Simulation summary

Q: What does DFT-HSE06 give for Mn$_2$P$_2$S$_7$ (C2)?
A: The calculated minimum direct band gap is 3.23 eV.

Task: estimate the DFT-r2SCAN result for CuMgSi$_4$O$_{10}$ (P4/ncc).
Answer: DOS effective mass m$_d$* of the conduction band 20 m_0, electron effective density of states (Nc) at 300 K 2.3e+21 per cm³, E(next same-spin CB) − E(lowest CB) 0.00 eV, energy offset to the CBM of the other spin channel 2.26 eV, effective mass of a hole (m*$_h$) 6.2 m_0 and m$_{dh}$* 3.8 m_0